Ba<sub>3</sub>InSe<sub>4</sub>Br (space group Fmmm) by r²SCAN => unit-cell edge length a 12.37 Å, unit cell dimension b 12.37 Å, lattice constant c 15.07 Å
CoNiAl<sub>6</sub> (space group P-6m2) by r²SCAN => unit-cell edge length a 4.133 Å, lattice constant c 7.506 Å
Pb<sub>3</sub>Cd<sub>2</sub>S<sub>5</sub> (space group C2/m), Sb<sub>Pb</sub> (site 1 of 2), on 1 of 9 sublattice sites by PBEsol => unit-cell edge length a 6.970 Å, unit cell dimension b 4.021 Å, lattice constant c 16.67 Å, mean distance between the dopant and its 6 nearest neighbours 2.773 Å, relative change in mean atomic volume -0.284 %
Pt<sub>8</sub>Cu (space group I4/mmm) by r²SCAN => unit-cell edge length a 8.288 Å, lattice constant c 3.907 Å
FeIr3Rh12 (space group P4/mmm), Ag substituting for Rh (site 1 of 5), 4.17% Ag by r²SCAN => unit-cell edge length a 3.818 Å, lattice constant c 15.20 Å, mean distance between the dopant and its 12 nearest neighbours 2.717 Å, relative change in mean atomic volume 0.731 %
Nb2W2S5Se3 (space group P1), Cl substituting for Se (site 1 of 3), 1 in 6 by r²SCAN+rVV10 => unit-cell edge length a 3.291 Å, unit cell dimension b 5.701 Å, lattice constant c 12.79 Å, mean distance between the dopant and its 3 nearest neighbours 2.486 Å, relative change in mean atomic volume -2.287 %
In<sub>6</sub>PSb<sub>5</sub> (space group Pmm2) by r²SCAN => unit-cell edge length a 4.555 Å, unit cell dimension b 13.72 Å, lattice constant c 6.439 Å, mass density 5.483 g cm⁻³, nearest-neighbor distance averaged over all atoms 2.747 Å, average nearest-neighbor distance around In (CN = 4) 2.795 Å
ScPd<sub>5</sub>As (space group P4/mmm), Si<sub>As</sub>, on 1 of 4 sublattice sites by r²SCAN => unit-cell edge length a 3.992 Å, lattice constant c 6.969 Å, mean distance between the dopant and its 8 nearest neighbours 2.461 Å, relative change in mean atomic volume -0.981 %
delta-molybdenum mononitride (space group P6<sub>3</sub>mc), Al<sub>Mo</sub> (site 1 of 2), on 1 of 16 sublattice sites by r²SCAN => unit-cell edge length a 5.740 Å, lattice constant c 5.598 Å, relative change in mean atomic volume -0.624 %
CoNi3Cu2Al6 (space group P4mm) by PBEsol => unit-cell edge length a 2.883 Å, lattice constant c 17.35 Å
La<sub>4</sub>Sb<sub>3</sub>Bi (space group I4/mmm) by r²SCAN => unit-cell edge length a 6.585 Å, lattice constant c 13.17 Å, mass density 6.572 g cm⁻³, nearest-neighbor distance averaged over all atoms 3.282 Å, average nearest-neighbor distance around La (CN = 6) 3.292 Å
tungsten monoboride (space group C2/c), Pt<sub>W</sub>, on 1 of 14 sublattice sites by r²SCAN => unit-cell edge length a 3.184 Å, unit cell dimension b 8.445 Å, lattice constant c 3.090 Å, mean distance between the dopant and its 7 nearest neighbours 2.377 Å, relative change in mean atomic volume 0.416 %
TiGeO<sub>4</sub> (space group P2<sub>1</sub>2<sub>1</sub>2), Sb<sub>Ge</sub>, on 1 of 8 sublattice sites by r²SCAN => unit-cell edge length a 4.457 Å, unit cell dimension b 4.850 Å, lattice constant c 5.457 Å, mean distance between the dopant and its 6 nearest neighbours 1.980 Å, relative change in mean atomic volume 1.624 %
BaSrPd<sub>2</sub>P<sub>2</sub> (space group P-3m1), Se<sub>P</sub>, on 1 of 8 sublattice sites by r²SCAN => unit-cell edge length a 4.210 Å, lattice constant c 9.153 Å, mean distance between the dopant and its 3 nearest neighbours 2.544 Å, relative change in mean atomic volume 0.882 %
Ba<sub>2</sub>IrCuO<sub>6</sub> (space group Fm-3m), Co<sub>Cu</sub>, on 1 of 4 sublattice sites by r²SCAN (remark: doubtful: the run may have ended in a false, metastable or unconverged electronic or spin state) => unit-cell edge length a 8.054 Å, mean distance between the dopant and its 6 nearest neighbours 2.062 Å, relative change in mean atomic volume -0.444 %
MgIn<sub>2</sub>GeO<sub>6</sub> (space group R3) by HSE06 => unit-cell edge length a 5.238 Å, lattice constant c 13.86 Å
TaSn<sub>3</sub>S<sub>4</sub>Se<sub>4</sub> (space group P2/m), As<sub>S</sub> (next to 2 Sn and 1 Ta), on 1 of 8 sublattice sites by r²SCAN+D3(BJ) => unit-cell edge length a 6.521 Å, unit cell dimension b 3.698 Å, lattice constant c 12.15 Å, mean distance between the dopant and its 3 nearest neighbours 2.652 Å, relative change in mean atomic volume 0.817 %
discandium carbide (space group P-3m1), Re<sub>Sc</sub>, on 1 of 18 sublattice sites by r²SCAN => unit-cell edge length a 3.296 Å, lattice constant c 5.579 Å, mean distance between the dopant and its 3 nearest neighbours 2.038 Å, relative change in mean atomic volume -3.033 %
Na3AsSe3 (space group R3c), Ge substituting for As, 1 in 4 by r²SCAN => unit-cell edge length a 11.92 Å, lattice constant c 8.571 Å, mean distance between the dopant and its 3 nearest neighbours 2.385 Å, relative change in mean atomic volume 0.448 %
Pd<sub>5</sub>SnGe (space group P4/mmm), Mg<sub>Sn</sub>, on 1 of 4 sublattice sites by r²SCAN => unit-cell edge length a 4.007 Å, lattice constant c 6.974 Å, mean distance between the dopant and its 12 nearest neighbours 2.825 Å, relative change in mean atomic volume -0.633 %
Ca<sub>3</sub>MoO<sub>6</sub> (space group R-3), S<sub>O</sub> (site 1 of 2), on 1 of 24 sublattice sites by HSE06 => unit-cell edge length a 9.409 Å, lattice constant c 11.04 Å, mean dopant–nearest-neighbour distance 2.470 Å, relative change in mean atomic volume 3.184 %
ordered Sn<sub>0.375</sub>Si<sub>0.125</sub>Ge<sub>0.5</sub> (space group Pmm2) by PBEsol => unit-cell edge length a 4.192 Å, unit cell dimension b 4.236 Å, lattice constant c 12.02 Å
GaAl5As2Sb4 (space group P3m1) by r²SCAN => unit-cell edge length a 4.235 Å, lattice constant c 20.94 Å
CsLiTlBi (space group R3m) by r²SCAN => unit-cell edge length a 4.932 Å, lattice constant c 21.55 Å
copper molybdate-III (space group P-1), H<sub>O</sub> (next to 1 Cu and 2 Mo), 12.5% H-doped by r²SCAN (remark: not the ground state) => unit-cell edge length a 4.639 Å, unit cell dimension b 4.809 Å, lattice constant c 5.875 Å, mean distance between the dopant and its 3 nearest neighbours 2.007 Å, relative change in mean atomic volume -2.170 %
CsCuCdSe<sub>2</sub> (space group Cmme) by r²SCAN => unit-cell edge length a 6.685 Å, unit cell dimension b 14.69 Å, lattice constant c 6.118 Å, mass density 5.161 g cm⁻³, nearest-neighbor distance averaged over all atoms 2.634 Å, average distance from Se to the nearest atom 2.262 Å
Sr3SeTe2 (space group P-3m1) by HSE06 => unit-cell edge length a 4.628 Å, lattice constant c 11.38 Å, mass density 4.697 g cm⁻³, nearest-neighbor distance averaged over all atoms 3.256 Å, average nearest-neighbor distance around Te (CN = 6) 3.320 Å
InAl3P3As (space group P1), Sn substituting for Al (site 2 of 3), 1 in 12 by r²SCAN => unit-cell edge length a 3.999 Å, unit cell dimension b 6.945 Å, lattice constant c 6.909 Å, mean distance between the dopant and its 4 nearest neighbours 2.587 Å, relative change in mean atomic volume 1.404 %
chalcopyrite zinc silicon phosphide (space group I-42d), Pt<sub>Si</sub>, on 1 of 10 sublattice sites by r²SCAN => unit-cell edge length a 5.332 Å, lattice constant c 10.67 Å, mean distance between the dopant and its 4 nearest neighbours 2.310 Å, relative change in mean atomic volume 0.211 %
Mg<sub>2</sub>Y<sub>2</sub>Cu (space group C2/c) by r²SCAN => unit-cell edge length a 8.469 Å, unit cell dimension b 13.64 Å, lattice constant c 5.515 Å
La<sub>2</sub>Cu<sub>2</sub>O<sub>5</sub> (space group Pbam), Pb<sub>Cu</sub>, on 1 of 8 sublattice sites by r²SCAN => unit-cell edge length a 5.630 Å, unit cell dimension b 10.58 Å, lattice constant c 3.880 Å, mean distance between the dopant and its 4 nearest neighbours 2.252 Å, relative change in mean atomic volume 3.829 %
Zr5Ni4Al (space group P4/m) by r²SCAN => unit-cell edge length a 7.161 Å, lattice constant c 3.315 Å